Calculated properties

According to r²SCAN+rVV10, RbSbSe2 (space group C2/c) has an E_f of -0.80 eV atom⁻¹.

At the r²SCAN+rVV10 level, cubic AcN (actinium nitride) (space group No. 225) shows an E_f of -1.35 eV atom⁻¹.

According to r²SCAN+rVV10, CaSbBr (space group P4/nmm) has an E_f of -1.53 eV atom⁻¹.

At the DFT-r2SCAN level, rhombohedral WN₂H (space group No. 160) shows an E_f of -0.34 eV atom⁻¹.

At the r²SCAN+rVV10 level, orthorhombic K₂SnAs₂ (potassium tin arsenide) (space group No. 72) shows an E_f of -0.53 eV atom⁻¹.

At the DFT-r2SCAN level, orthorhombic Sr₂Rh₅B₄ (strontium rhodium boride) (space group No. 69) shows an E_f of -0.64 eV atom⁻¹.

According to r²SCAN+rVV10, BaAcTe4 (space group P4mm) has an E_f of -1.52 eV atom⁻¹.

According to DFT-HSE06, LaSnSbO6 (space group R3) has an E_f of -2.01 eV atom⁻¹.

At the r²SCAN+rVV10 level, BaYCuS3 (space group Cmcm) shows an E_f of -2.01 eV atom⁻¹.

According to r²SCAN+rVV10, orthorhombic InBF₄ (space group No. 60) has an E_f of -2.73 eV atom⁻¹.

According to rev-vdW-DF2, monoclinic S₂Cl₂I₂ (space group No. 15) has an E_f of -0.10 eV atom⁻¹.

According to r²SCAN+rVV10, orthorhombic ErSCl (space group No. 59) has an E_f of -2.55 eV atom⁻¹.